First-principles data

Compound, Space group, System, Functional, Remark, Formation energy [eV]
NbAlC, P4/nmm, "neutral Nb vacancy, 48-atom cell, from the pure elements", DFT-r2SCAN, doubtful, 3.3